Sr2SeH2 in P-3m1 by BEEF-vdW → hole conductivity effective mass (directional harmonic mean) 0.615 m_0, shear modulus (VRH average) 24.26 GPa, isotropic Young's modulus in the Voigt–Reuss–Hill (VRH) scheme 59.11 GPa, elastic stiffness constant C11 61.89 GPa, elastic stiffness constant C12 16.67 GPa
InGaPBi in #156 by DFT-PBEsol → formation enthalpy -0.05 eV atom⁻¹
Cs2AgGaCl6 in #225 by DFT-PBEsol (remark: without LO-TO splitting) → top zone-centre optical mode 276 cm⁻¹
Zr3NbGa2C2 in #156 by PET-OMat-S (machine-learned potential) → incompressibility 129 GPa